Rh(acac)(CO) + H2O → RhH(acac)(OH)(CO) (gas-phase oxidative addition), acac: acetylacetonate / ωB97M-V//ωB97X-D3(BJ) (remark: this method missed its lab check on transition metals' reaction enthalpies) / ΔH_rxn at 298 K -25.4 kJ mol⁻¹ / ΔG_rxn (100 °C, 1 bar) 31.1 kJ mol⁻¹ / ΔG_rxn (200 °C, 1 bar) 46.2 kJ mol⁻¹ / ΔG_rxn (300 °C, 1 bar) 61.1 kJ mol⁻¹ / ΔG_rxn (400 °C, 1 bar) 75.9 kJ mol⁻¹